Computed values

At the ωB97X-D3(BJ) level, the activated complex of the bimolecular gas-phase abstraction in which ScBr3 and GeH3 react to form ScBr2 and GeH3Br (reaction path with spin multiplicity 2) shows a Sc-Br distance (breaking bond) of 2.72 Å, a Mayer bond order of the breaking Sc–Br bond of 0.39, an interatomic distance R(Ge-Br) of the incipient bond of 2.36 Å and a Mayer bond order between the bond-forming Ge and Br atoms of 0.82.